Computed values

formula	symmetry	system	method	remark	result	experimental value
Nd2SbO	P4/nmm	-	phonons alone in r2SCAN, at 300 K	-	electronic mean free path ℓ at T = 300 K calculated with r²SCAN 5.2 nm	-
Ta5Nb4Ni28(100) surface	C2/m	no spin	r²SCAN	-	specific surface energy 2.94 J/m2	-
Ca3FeSb	Pm-3m	-	r²SCAN	-	elastic shear modulus 18 GPa; E 45 GPa	-
CuCo2O4	I4_1/amd	-	r2SCAN+U	-	elastic shear modulus 90 GPa; E 237 GPa	-
VO(SO4)	C2	-	r2SCAN+U	-	bulk modulus K 53 GPa	-
CaAs2O6	P6_3/mcm	-	DD-r2SCANH with spin-orbit coupling	-	calculated bandgap 7.33 eV	-
Sc2GeSiO2(100) surface	P-4m2	-	r²SCAN	-	specific surface energy 1.08 J/m2	-
Ba3(AsO4)2	R-3m	temperature: 900, bands: hse06, carriers: electrons, doping: 19	strained cells' stresses (r2SCAN)	-	longitudinal modulus C_L as entered in AMSET 126 GPa	-
YTc2	Pnma	-	r2SCAN, harmonic	-	min. optical phonon freq. at Γ (DFT-r2SCAN, neg. if imag.) 46 1/cm; max. phonon frequency at q = 0 (r2SCAN, without NAC) 264 1/cm; softest cell-doubling zone-boundary phonon in r2SCAN (imaginary frequencies given as negative) -33 1/cm; r²SCAN minimum phonon frequency (negative if imaginary, otherwise set to 0) -33 1/cm; maximum phonon frequency (r2SCAN) 264 1/cm	-
RbBaTiTaO6	R3m	-	r²SCAN	-	ρ_calc 6.89 g/cm³; formation energy with respect to competing phases 31 meV/atom; cohesive energy (E_coh) 6.36 eV atom⁻¹	-
NbAsO4	Pna2_1	window: 120 400	r²SCAN	with a line 83% as strong at 244 cm⁻¹	frequency of the most intense Raman mode in the 120–400 cm⁻¹ range 120 1/cm	-
Nb2WO6	P42/mnm	-	optB86b-vdW	-	formation energy from the elements -2.46 eV atom⁻¹	-
ZrSn2O6	P-31m	-	r²SCAN	-	formation energy from the elements -2.39 eV atom⁻¹	-
NiAlO2	C2/m	-	r²SCAN	-	site magnetic moment (max.) 0.85 μ_B; J_s 0.00 T; ferromagnetic stabilization energy relative to the lowest competing magnetic order -18 meV per magnetic atom	-
ordered Ge0.5Si0.5C(103) surface	P-4m2	-	r2SCAN+rVV10	may be polar	specific surface energy 3.16 J/m2	-
CoPt	Pmma	-	r²SCAN	-	site magnetic moment (max.) 2.24 μ_B; J_s 1.12 T; modulus of the electron spin polarization P(E_F) 61 %; ferromagnetic stabilization energy relative to the lowest competing magnetic order 64 meV per magnetic atom	CoPt (CuAuI type, P4/mmm): ordered moment = 1.6 μB (for Co, atomically ordered); CoPt (L1_0, P4/mmm): saturation magnetisation = 1.01 T (298 K)
BiSb3Te6	C2/m	-	r2SCAN+rVV10	-	volume per atom 33.5 Å3/atom	-
PbP(011) surface	Pmma	-	r²SCAN	-	specific surface energy 0.31 J/m2	-
ZnGa2SnN4	I-42m	-	r²SCAN	-	ρ_calc 6.37 g/cm³; formation energy with respect to competing phases 23 meV/atom; cohesive energy (E_coh) 4.04 eV atom⁻¹	-
In2Ge2O6F	Fd-3m	-	r2SCAN+rVV10	-	formation energy from the elements -1.76 eV atom⁻¹	-
Tl5V3O12	Ia-3d	-	r2SCAN+U	-	bulk modulus K 79 GPa	-
Cr5C4N(053) surface	Amm2	no spin	GGA-PBEsol	-	specific surface energy 3.98 J/m2	-
Cu3As	I-43d	-	r²SCAN	-	ρ_calc 8.05 g/cm³; cohesive energy (E_coh) 3.63 eV atom⁻¹; electronic DOS g(E_F) 0.196 per eV per atom	density = 8.05 g/cm³ (domeykite, 294 K)
SrOsIrSi2	I-4m2	-	Meep, on r2SCAN	-	contrast for dense lines and spaces on the mask 97.2 %; two-pitch best-focus delta of the mask 5.3 nm	-